First-principles data

H on O's site in PbZrO3 in Pbam (on the 4g site with 2 Zr + 1 Pb neighbours at a mean 2.21 Å) was studied in DD-RSH-CAM (remark: this charge state isn't settled), where its H–Zr nearest-neighbour bond length for charge +1 equals 2.19 Å, its Δr(H) from the lattice site, q = +1 equals 0.47 Å, its H–Pb nearest-neighbour bond length for charge -1 equals 2.11 Å and its Δr(H) from the lattice site, q = -1 equals 1.07 Å.

A substitutional hydrogen impurity at the oxygen site in ordered Hf0.5Zr0.5O2 in P2_1 (ordered alloy structure, 2a position with a local environment of 2 Zr, 1 Hf and 1 O, site–neighbour distances averaging 2.21 Å) was studied in r²SCAN (remark: this charge state isn't settled), where its H–Zr nearest-neighbour bond length for charge -2 equals 1.99 Å, its Δr(H) from the lattice site, q = -2 equals 0.51 Å, its H–Zr nearest-neighbour bond length for charge -3 equals 1.89 Å and its Δr(H) from the lattice site, q = -3 equals 0.74 Å.